formula  case  functional  remark  result
H-decorated B_Si near the interface of SiO<sub>2</sub> on Si(001), interface model 3  d<sub>int</sub> = 7.7 Å (in Si, from interface #1)  TASK  one site in one model; one charge is only metastable; the passivant doesn't stay bonded at the defect; its depth differs with its charge; the same calculation in HSE06 missed its lab check  trap energy E<sub>T</sub> − E<sub>V</sub> for the -1/-2 transition, referenced to the Si valence band 1.47 eV
O vacancy near the interface of HfO2/SiO2 on Si(001) (model 2)  1.6 Å on the a-SiO<sub>2</sub> side of interface 3, the second one between SiO<sub>2</sub> and HfO<sub>2</sub>, at a site bonded to 1 Hf + 2 Si  HSE06 hybrid DFT  one site in one model; one charge is only metastable; the defect moves or rebonds away from this site; not converged with the cell's size; this method missed its lab check  trap energy E<sub>T</sub> − E<sub>V</sub> for the +2/0 transition, referenced to the Si valence band -0.29 eV; E<sub>c</sub> − E(+2/0), Si 1.41 eV; ε(+2/0) − E<sub>VBM</sub>, a-HfO<sub>2</sub> 2.46 eV; thermodynamic transition level (+2/0), energy below the conduction band minimum of amorphous HfO<sub>2</sub> 3.09 eV; ε(+2/0) − E<sub>VBM</sub>, a-SiO<sub>2</sub> 3.33 eV; thermodynamic transition level (+2/0), energy below the conduction band minimum of amorphous SiO<sub>2</sub> 4.14 eV
Si<sub>4</sub>O<sub>5</sub>N<sub>2</sub>/Si(001)  Si dangling bond (backed by three Si, a model of the Pb1 centre) with Sb in place of the Si near the interface, d<sub>int</sub> = 1.1 Å (in Si, from interface #2)  TASK  one site in one model; one charge is only metastable; the same calculation in HSE06 missed its lab check  trap energy E<sub>T</sub> − E<sub>V</sub> for the +2/+1 transition, referenced to the Si valence band -0.17 eV; trap energy E<sub>T</sub> − E<sub>V</sub> for the +2/0 transition, referenced to the Si valence band -0.61 eV; trap energy E<sub>T</sub> − E<sub>V</sub> for the +1/0 transition, referenced to the Si valence band -1.05 eV